* CsAlCl4 in I41/a: r2SCAN+rVV10 crystal density 2.57 g/cm^3, energy relative to competing phases 28 meV atom⁻¹, atomisation energy per atom 3.74 eV per atom
* Rb₂PbGeBr₆ in Pc, no. 7: r2SCAN crystal density 4.25 g/cm^3, energy relative to competing phases 18 meV atom⁻¹, atomisation energy per atom 2.93 eV per atom